## ordered Sr0.5Ca0.5Ge2 (F-43m, no. 216)
r²SCAN results
number of electrons in occupied 4s states per Ge atom: 1.6
DOS-weighted average of E − E_VBM over occupied Ge 4s states: -7.73 eV
number of electrons in occupied 4p states per Ge atom: 2.9
DOS-weighted average of E − E_VBM over occupied Ge 4p states: -3.08 eV

## CoRuS2 (P-4m2)
r²SCAN+rVV10 results
net magnetization: 0.00 μ_B/atom